Q: What does r2SCAN give for the (100) surface of GeAs (space group I4mm) (9.3 Å film) (remark: doubtful)?
A: The electronic density of states near the Fermi level (within about 0.2 eV) is 0.399 states/eV per atom.

Q: What does LDA give for the (001) surface of B20 NiSi (space group P213) (6.7 Å film)?
A: The electronic density of states near the Fermi level (within about 0.2 eV) is 0.377 states/eV per atom.

Q: What does PBE give for Heusler Ni$_2$MnSn (space group #225)?
A: The electronic density of states near the Fermi level (within about 0.2 eV) is 0.615 states/eV per atom, the average Fermi velocity is 4.588 10⁵ m/s, the spin polarization near the Fermi level is -25.45 % and the highest spin magnetic moment among all atomic sites is 3.648 μB.

Q: What does PBE give for a (100)-oriented film of PtZnAl$_4$ (about 9 Å thick, with Ga for the outermost Al)?
A: The electronic density of states near the Fermi level (within about 0.2 eV) is 0.352 states/eV per atom.

Q: What does PBEsol give for CsC8 (space group P6/mmm)?
A: The electronic density of states near the Fermi level (within about 0.2 eV) is 0.223 states/eV per atom.

Task: estimate the PBE result for the rock salt YBi (001) surface (space group #225) (15.8 Å film).
Answer: electronic density of states near the Fermi level (within about 0.2 eV) 0.143 states/eV per atom

Task: estimate the r2SCAN result for CeB$_6$ (space group #221) (remark: doubtful).
Answer: electronic density of states near the Fermi level (within about 0.2 eV) 0.659 states/eV per atom and spin polarization near the Fermi level 76.19 %

Task: estimate the r2SCAN result for a (100)-oriented film of MnP (about 10 Å thick, with As for the outermost P).
Answer: electronic density of states near the Fermi level (within about 0.2 eV) 0.408 states/eV per atom, spin polarization near the Fermi level -37.17 % and highest spin magnetic moment among all atomic sites 2.857 μB

Q: What does PBE give for the HfZrC$_2$ (110) surface (space group #123) (9.3 Å film)?
A: The electronic density of states near the Fermi level (within about 0.2 eV) is 0.173 states/eV per atom.

Q: What does PBEsol give for the (110) surface of Ga2Cu (space group Fm-3m) (6.1 Å film)?
A: The electronic density of states near the Fermi level (within about 0.2 eV) is 0.422 states/eV per atom.

Task: estimate the PBEsol result for the HfWO$_4$ (100) surface (space group #65) (13.5 Å film).
Answer: electronic density of states near the Fermi level (within about 0.2 eV) 0.363 states/eV per atom

Q: What does PBEsol give for the Ni$_2$GaAs (100) surface (space group #31) (5.2 Å film)?
A: The electronic density of states near the Fermi level (within about 0.2 eV) is 0.688 states/eV per atom.